Simulation summary

| formula | space group | method | result | lab value |
|---|---|---|---|---|
| Ag7PbP3S12 | #14 | r²SCAN | cohesive energy E_coh 3.29 eV per atom | - |
| sursassite (Mn2Al3Si3O11(OH)3) | - | HSEsol | incompressibility 150 GPa | - |
| pyrochlore Nd2Zr2O7 | - | revPBE+D3 | heat of formation -3.40 eV per atom | formation enthalpy -967.24 kcal/mol (298 K) |
| Fe2SiO4 olivine | - | GGA-PBE | heat of formation -1.64 eV per atom | formation enthalpy -343.7 kcal/mol (298 K) |
| Eu3S4 | #220 | r²SCANh | lattice parameter along the a axis 8.583 angstrom | a = 8.534 Å (Th3P4 type) |
| fcc Pb | - | BEEF-vdW | longitudinal acoustic velocity (vL) 2.21 km/s; shear sound velocity 1.03 km/s; ΘD 106 K | longitudinal speed of sound 2.23 km/s (298 K, isotropic medium value), transverse speed of sound 0.69 km/s (298 K), Debye temperature 102 K (fcc, 0 K, calorimetric) |
| RhSi | #14 | r²SCANh | heat of formation -0.94 eV per atom | RhSi (P213): formation enthalpy -122.17 kJ/mol, or -0.63312 eV/atom |
| NaCl-type LaP | - | DFT-LDA | lattice parameter along the a axis 5.939 angstrom | a = 6.01 Å (rock-salt) |